HfSn2PtS8 (P3m1, #156) (+2.4% biaxial strain in the (0001) plane) was studied in B1WC, where its onset of strong absorption (10 per μm) equals 2.534 eV, its reflectance at 589 nm equals 29.94 %, its refractive index at 589 nm equals 3.416, its extinction coefficient at 589 nm equals 0.049, its refractive index at 193 nm equals 2.611 and its extinction coefficient at 193 nm equals 1.870. Within GGA-PBEsol, ordered Y3Sc0.5Al0.5N4 (P2/m, #10) is found to have an onset of strong absorption (10 per μm) of 1.164 eV, a reflectance at 589 nm of 28.86 %, a refractive index at 589 nm of 3.001, an extinction coefficient at 589 nm of 0.931, a refractive index at 193 nm of 2.573 and an extinction coefficient at 193 nm of 1.453.